First-principles data

CaMnOSe (Cmc21); r2SCAN and HSE06; k²_max (thickness-shear mode): 5.2 %; max. e31,f (clamped film): 0.48 C/m²; energy harvesting figure of merit in the optimum orientation: 2.6 GPa
Ba2LaAlS5 (Cmc21); r2SCAN+rVV10 and r2SCAN; k²_max (thickness-shear mode): 1.0 %; max. e31,f (clamped film): 0.23 C/m²; energy harvesting figure of merit in the optimum orientation: 0.57 GPa
NiSc2SnO6 (R3); r2SCAN+U and HSE06; k²_max (thickness-shear mode): 1.1 %; max. e31,f (clamped film): 0.51 C/m²; energy harvesting figure of merit in the optimum orientation: 2.2 GPa
tetragonal WHfMgO6 (P42nm, tetragonal); r2SCAN; k²_max (thickness-shear mode): 0.1 %; max. e31,f (clamped film): 0.13 C/m²; energy harvesting figure of merit in the optimum orientation: 0.07 GPa
tetragonal Ca4Sb2Te (I-42d, tetragonal); r2SCAN+rVV10 and r2SCAN; k²_max (thickness-shear mode): 1.2 %; max. e31,f (clamped film): 0.27 C/m²; energy harvesting figure of merit in the optimum orientation: 0.49 GPa
orthorhombic Cd2HgTe2Se (Cmc21, orthorhombic); r2SCAN+rVV10 and r2SCAN; k²_max (thickness-shear mode): 1.6 %; max. e31,f (clamped film): 0.32 C/m²; energy harvesting figure of merit in the optimum orientation: 0.8 GPa
orthorhombic V3LaO9 (C2221, orthorhombic); r2SCAN; k²_max (thickness-shear mode): 0.4 %; max. e31,f (clamped film): 0.09 C/m²; energy harvesting figure of merit in the optimum orientation: 0.09 GPa
tetragonal Sn2PtRuNb2 (I-42d, tetragonal); r2SCAN; k²_max (thickness-shear mode): 5.4 %; max. e31,f (clamped film): 1.34 C/m²; energy harvesting figure of merit in the optimum orientation: 6.0 GPa
orthorhombic yttrium molybdate (Pba2, orthorhombic); r2SCAN; k²_max (thickness-shear mode): 1.3 %; max. e31,f (clamped film): 0.21 C/m²; energy harvesting figure of merit in the optimum orientation: 0.61 GPa
Ca2VO4 (I-42d); r2SCAN+U and HSE06; k²_max (thickness-shear mode): 1.3 %; max. e31,f (clamped film): 0.42 C/m²; energy harvesting figure of merit in the optimum orientation: 2.2 GPa
tetragonal InFe2CuSe4 (I-42m, tetragonal); r2SCAN+U and PBEsol+U; k²_max (thickness-shear mode): 0.1 %; max. e31,f (clamped film): 0.05 C/m²; energy harvesting figure of merit in the optimum orientation: 0.02 GPa
orthorhombic Ba5B3O9CN (C2221, orthorhombic); r2SCAN; k²_max (thickness-shear mode): 1.6 %; max. e31,f (clamped film): 0.32 C/m²; energy harvesting figure of merit in the optimum orientation: 1.0 GPa
monoclinic BeZnSe2 (Cm, monoclinic); r2SCAN; k²_max (thickness-shear mode): 0.2 %; max. e31,f (clamped film): 0.09 C/m²; energy harvesting figure of merit in the optimum orientation: 0.12 GPa
monoclinic GeB2F8 (C2, monoclinic); r2SCAN+rVV10 and r2SCAN; k²_max (thickness-shear mode): 19.1 %; max. e31,f (clamped film): 0.75 C/m²; energy harvesting figure of merit in the optimum orientation: 3.7 GPa
Ag2SiTe2Se (Cmc21); r2SCAN+rVV10 and r2SCAN; k²_max (thickness-shear mode): 1.0 %; max. e31,f (clamped film): 0.12 C/m²; energy harvesting figure of merit in the optimum orientation: 0.12 GPa
monoclinic Co2La3CaO8 (Cm, monoclinic); r2SCAN+U and HSE06; k²_max (thickness-shear mode): 0.3 %; max. e31,f (clamped film): 0.28 C/m²; energy harvesting figure of merit in the optimum orientation: 0.41 GPa
tetragonal GaMg2AgSe4 (I-42m, tetragonal); r2SCAN+rVV10 and r2SCAN; k²_max (thickness-shear mode): 2.5 %; max. e31,f (clamped film): 0.22 C/m²; energy harvesting figure of merit in the optimum orientation: 0.7 GPa
monoclinic dialuminum tritelluride (Cc, monoclinic); r2SCAN+rVV10 and r2SCAN; k²_max (thickness-shear mode): 0.5 %; max. e31,f (clamped film): 0.11 C/m²; energy harvesting figure of merit in the optimum orientation: 0.16 GPa
triclinic Ta2LaSrO3N3 (P1, triclinic); r2SCAN; k²_max (thickness-shear mode): 14.7 %; max. e31,f (clamped film): 4.17 C/m²; energy harvesting figure of merit in the optimum orientation: 12.3 GPa
cubic AlRhFeTi (F-43m, cubic); r2SCAN; k²_max (thickness-shear mode): 0.9 %; max. e31,f (clamped film): 0.82 C/m²; energy harvesting figure of merit in the optimum orientation: 1.4 GPa
Li2GeF6 (P321); r2SCAN; k²_max (thickness-shear mode): 0.4 %; max. e31,f (clamped film): 0.15 C/m²; energy harvesting figure of merit in the optimum orientation: 0.39 GPa
BaZn2(BO3)2 (P212121); r2SCAN; k²_max (thickness-shear mode): 1.0 %; max. e31,f (clamped film): 0.37 C/m²; energy harvesting figure of merit in the optimum orientation: 1.2 GPa
rhombohedral CaTiS3O12 (R3c, rhombohedral); r2SCAN; k²_max (thickness-shear mode): 0.5 %; max. e31,f (clamped film): 0.19 C/m²; energy harvesting figure of merit in the optimum orientation: 0.33 GPa
tetragonal silver gallium disulfide; r2SCAN; k²_max (thickness-shear mode): 5.1 %; max. e31,f (clamped film): 0.35 C/m²; energy harvesting figure of merit in the optimum orientation: 1.5 GPa
cubic Au3Tm3Sb4 (I-43d, cubic); r2SCAN; k²_max (thickness-shear mode): 8.2 %; max. e31,f (clamped film): 1.21 C/m²; energy harvesting figure of merit in the optimum orientation: 5.0 GPa
orthorhombic manganese silicon nitride (Pna21, orthorhombic); r2SCAN and HSE06; k²_max (thickness-shear mode): 2.8 %; max. e31,f (clamped film): 0.80 C/m²; energy harvesting figure of merit in the optimum orientation: 6.7 GPa
rhombohedral BiAgY4S8 (R3m, rhombohedral); r2SCAN+rVV10 and r2SCAN; k²_max (thickness-shear mode): 0.4 %; max. e31,f (clamped film): 0.08 C/m²; energy harvesting figure of merit in the optimum orientation: 0.06 GPa
cubic Y3Sb5O12 (I-43m, cubic); r2SCAN; k²_max (thickness-shear mode): 1.0 %; max. e31,f (clamped film): 0.30 C/m²; energy harvesting figure of merit in the optimum orientation: 0.57 GPa
cubic Cs3SbO3 (P213, cubic); r2SCAN+rVV10 and r2SCAN; k²_max (thickness-shear mode): 0.3 %; max. e31,f (clamped film): 0.05 C/m²; energy harvesting figure of merit in the optimum orientation: 0.03 GPa
Zr2FePtSb2 (I-42d); r2SCAN; k²_max (thickness-shear mode): 1.8 %; max. e31,f (clamped film): 0.80 C/m²; energy harvesting figure of merit in the optimum orientation: 2.5 GPa
Cd4BeTe5 (I-4); r2SCAN+rVV10 and r2SCAN; k²_max (thickness-shear mode): 0.3 %; max. e31,f (clamped film): 0.09 C/m²; energy harvesting figure of merit in the optimum orientation: 0.1 GPa
tetragonal SnInAgTe4 (I-4, tetragonal); r2SCAN+rVV10 and r2SCAN; k²_max (thickness-shear mode): 1.4 %; max. e31,f (clamped film): 0.19 C/m²; energy harvesting figure of merit in the optimum orientation: 0.3 GPa